Hf2ZrSe6 (P-3m1) (-2.4% (0001) biaxial strain) was studied in PET-OMat-S+D3(BJ) (machine-learned potential), where its energy relative to the unstrained cell equals 12.01 meV/atom and its mean in-plane stress, positive in tension equals -3.306 GPa.